Computed values

1. Y5NiAu4 [P4/mmm], (101) surface, 3.4 Å film: DFT (PBEsol) surface energy 1.38 J/m²
2. (1 0 0) Al4 Ga1 N5 surface [I-4], 3.5 Å film: TASK ionization potential 5.42 eV